* first transition state for acid hydrolysis with H3O⁺ of the In-As bond between In(OH)2(H2O) and AsH2 in an InAs cluster model, in water, 6 further explicit waters, etchant at 1 mol/L, hydrolysis; at this point: 3 H transfers: ωB97M-V/SMD//B3LYP-D4 In-As WBO (bond to leaving group) 0.79, intrinsic atomic orbital (IAO) charge on the In center 1.38 e, intrinsic atomic orbital (IAO) charge of the departing arsenic 0.08 e